Computed values

- Co4Mn19S14 (No. 115), gap: HSE06: r2SCAN, with independent particles thickness for OD 3 at 193 nm 87 nm, 193 nm refractive index (RI) of the film 1.96, imaginary part of the film's refractive index at 193 nm 1.22
- CrMn4Cu2Al5Si6 (P4mm), gap: HSE06: r2SCAN, with independent particles thickness for OD 3 at 193 nm 35 nm, 193 nm refractive index (RI) of the film 1.97, imaginary part of the film's refractive index at 193 nm 2.99